{"compound": "B2 TaRu", "space_group": "Pm-3m", "method": "PBEsol", "remark": "doubtful: the cell is unstable against strain in DFT", "C11 [GPa]": 141.8, "C12 [GPa]": 340.8, "C44 [GPa]": 91.40}